We ran HSE06 on Ac2 Co1 O6 Tl1 [P4mm, No. 99] and found that its calculated least direct gap is 2.55 eV and its calculated band gap with spin-orbit coupling is 2.51 eV.

We ran HSE06 on spinel CuFeRh4S8 [F-43m, No. 216] and found that its calculated least direct gap is 1.31 eV.